Task: estimate the r²SCAN+SOC result for Pt2Mg4YSr (Amm2, no. 38) (uniaxially strained by +2% along [100], zero transverse strain).
Answer: mean density of states in a window of roughly ±0.2 eV centred on E_F 0.529 states/eV per atom

Task: estimate the GGA-PBEsol result for Mn2PbS6 (P-31m, no. 162) (remark: not the ground state).
Answer: mean density of states in a window of roughly ±0.2 eV centred on E_F 0.571 states/eV per atom, spin polarisation near the Fermi level 27.80 %, modulus of rigidity (Hill average) 21.91 GPa, Hill-averaged Young's modulus 58.60 GPa, elastic stiffness constant C11 114.3 GPa and elastic stiffness constant C12 58.73 GPa

Q: What does HSE give for Zr3MnO (Cmcm, no. 63)?
A: The mean density of states in a window of roughly ±0.2 eV centred on E_F is 0.333 states/eV per atom.

Q: What does OFR2 give for cerium fluorosulfide (P4/nmm, no. 129) (+1.5% (001) biaxial strain) (remark: doubtful: the average over energy may be far from the value at the Fermi level itself, and can even change the other way)?
A: The mean density of states in a window of roughly ±0.2 eV centred on E_F is 1.637 states/eV per atom.

Task: estimate the WC result for monoclinic barium bismuthate (C2/m, no. 12).
Answer: mean density of states in a window of roughly ±0.2 eV centred on E_F 0.095 states/eV per atom

Q: What does r²SCAN give for Cu2PtCo3 (Amm2, no. 38)?
A: The mean density of states in a window of roughly ±0.2 eV centred on E_F is 0.725 states/eV per atom, the spin polarisation near the Fermi level is -69.05 % and the maximum site-projected spin moment is 2.055 μ_B.

Q: What does r²SCAN give for AlCuAgPt (Pmmm, no. 47) (-1.6% (001) biaxial strain)?
A: The mean density of states in a window of roughly ±0.2 eV centred on E_F is 0.332 states/eV per atom, the Fermi velocity averaged over the Fermi surface is 7.960 10⁵ m/s, the E_strained − E_unstrained is 6.500 meV per atom and the ⟨σ_∥⟩ (tension positive) is -4.609 GPa.

Q: What does GGA-PBEsol give for Cr3Si-type triniobium aluminide?
A: The mean density of states in a window of roughly ±0.2 eV centred on E_F is 1.525 states/eV per atom.

Q: What does HSE give for GaPd6Ca2 (C2/m, no. 12) (uniaxial [100] strain of -2%)?
A: The mean density of states in a window of roughly ±0.2 eV centred on E_F is 0.243 states/eV per atom, the E_strained − E_unstrained is 2.200 meV per atom and the uniaxial stress (+ tensile, − compressive) is -1.957 GPa.

Task: estimate the GGA-PBEsol result for InTlSe (C2/m, no. 12).
Answer: mean density of states in a window of roughly ±0.2 eV centred on E_F 0.236 states/eV per atom

Task: estimate the GGA-PBEsol result for WYMg2O6 (R3, no. 146).
Answer: mean density of states in a window of roughly ±0.2 eV centred on E_F 0.729 states/eV per atom

Q: What does HSE give for Y3AsS (P21/m)?
A: The mean density of states in a window of roughly ±0.2 eV centred on E_F is 0.448 states/eV per atom.

Q: What does GGA-PBEsol give for Ni2VSi (P21/m, no. 11)?
A: The mean density of states in a window of roughly ±0.2 eV centred on E_F is 0.700 states/eV per atom.

Q: What does r²SCAN give for Sr2Co3Ag4 (Fmmm) (remark: not the ground state)?
A: The mean density of states in a window of roughly ±0.2 eV centred on E_F is 0.427 states/eV per atom, the spin polarisation near the Fermi level is -28.73 % and the maximum site-projected spin moment is 1.749 μ_B.

Q: What does r²SCAN-L give for Zr2TaS2Se4 (P3m1, no. 156) (at the lattice parameters of TaMo2S2Se4)?
A: The mean density of states in a window of roughly ±0.2 eV centred on E_F is 0.470 states/eV per atom.

Task: estimate the HSE12s result for Pt2Pb3 (P-3m1).
Answer: mean density of states in a window of roughly ±0.2 eV centred on E_F 0.417 states/eV per atom

Q: What does HSE give for ZnGeAs2 (R3m)?
A: The mean density of states in a window of roughly ±0.2 eV centred on E_F is 0.066 states/eV per atom.

Q: What does vdW-DF3-opt1 give for Ag2CuO (C2/m, no. 12)?
A: The mean density of states in a window of roughly ±0.2 eV centred on E_F is 0.272 states/eV per atom.

Task: estimate the SCAN result for Ag6CaSi2 (P4/mmm, no. 123).
Answer: mean density of states in a window of roughly ±0.2 eV centred on E_F 0.273 states/eV per atom

Task: estimate the DFT-LDA result for silicon diselenide (Fd-3m, no. 227).
Answer: mean density of states in a window of roughly ±0.2 eV centred on E_F 0.867 states/eV per atom

Q: What does GGA-PBEsol give for NiHfSi3 (Cmmm, no. 65)?
A: The mean density of states in a window of roughly ±0.2 eV centred on E_F is 0.203 states/eV per atom, the modulus of rigidity (Hill average) is 95.52 GPa, the Hill-averaged Young's modulus is 239.5 GPa, the Poisson's ratio from the Hill-averaged bulk and shear moduli is 0.254, the v_L (polycrystal) is 6.281 km/s and the polycrystalline transverse sound velocity is 3.609 km/s.

Task: estimate the r²SCAN+SOC result for Ta6FeP2 (P-62m) (+3.38% shear strain between [1-100] and [11-20]).
Answer: mean density of states in a window of roughly ±0.2 eV centred on E_F 0.636 states/eV per atom, E_strained − E_unstrained 5.722 meV per atom and shear stress 3.517 GPa

Q: What does GGA-PBEsol give for palladium monosilicide (F-43m, no. 216)?
A: The mean density of states in a window of roughly ±0.2 eV centred on E_F is 0.431 states/eV per atom, the Fermi velocity averaged over the Fermi surface is 9.890 10⁵ m/s and the energy per atom referenced to the Pnma structure is 603.9 meV per atom.

Q: What does GGA-PBEsol give for Ba2SnBi5 (I4mm)?
A: The mean density of states in a window of roughly ±0.2 eV centred on E_F is 0.461 states/eV per atom, the modulus of rigidity (Hill average) is 17.70 GPa, the Hill-averaged Young's modulus is 45.79 GPa, the elastic stiffness constant C11 is 69.34 GPa, the elastic stiffness constant C12 is 25.04 GPa and the elastic stiffness constant C13 is 26.66 GPa.

Task: estimate the HSE result for In2PtIrMg4 (P-6m2, no. 187).
Answer: mean density of states in a window of roughly ±0.2 eV centred on E_F 0.439 states/eV per atom, modulus of rigidity (Hill average) 30.95 GPa, Hill-averaged Young's modulus 83.38 GPa, elastic stiffness constant C11 161.6 GPa, elastic stiffness constant C12 106.0 GPa and elastic stiffness constant C13 40.63 GPa

Q: What does r²SCAN+D3(BJ) give for Ir6VTi (P-6m2, no. 187)?
A: The mean density of states in a window of roughly ±0.2 eV centred on E_F is 0.520 states/eV per atom.

Task: estimate the r²SCAN result for ZrGaSn2 (I4/mmm).
Answer: mean density of states in a window of roughly ±0.2 eV centred on E_F 0.638 states/eV per atom and Fermi velocity averaged over the Fermi surface 4.830 10⁵ m/s

Q: What does mTASK give for CoTa2 (I4/mcm, no. 140) (uniaxial [110] strain of +1.5%) (remark: doubtful: the average over energy may be far from the value at the Fermi level itself, and can even change the other way)?
A: The mean density of states in a window of roughly ±0.2 eV centred on E_F is 0.784 states/eV per atom.

Task: estimate the r²SCAN result for FeCo6Sb (P4/mmm).
Answer: mean density of states in a window of roughly ±0.2 eV centred on E_F 0.767 states/eV per atom, spin polarisation near the Fermi level -60.17 % and maximum site-projected spin moment 2.803 μ_B

Task: estimate the WC result for BaSn2 (P6/mmm).
Answer: mean density of states in a window of roughly ±0.2 eV centred on E_F 0.525 states/eV per atom

Q: What does MGGAC give for ordered Ta0.5Nb0.5Au4 (P4/m, no. 83)?
A: The mean density of states in a window of roughly ±0.2 eV centred on E_F is 0.796 states/eV per atom.

Q: What does OFR2 give for MoW3Nb (Fmm2, no. 42) (uniaxial [010] strain of +3%)?
A: The mean density of states in a window of roughly ±0.2 eV centred on E_F is 0.458 states/eV per atom.